Computed values

* monoclinic zinc tungsten oxide, [010] axis strained uniaxially by +1%: HSE06+BSE binding energy of the lowest direct exciton 0.418 eV, energy of the lowest bright exciton 4.151 eV, refractive index at 589 nm with excitons 2.324 [measured: unstrained ZnWO4 (P2/c): refractive index = 2.2]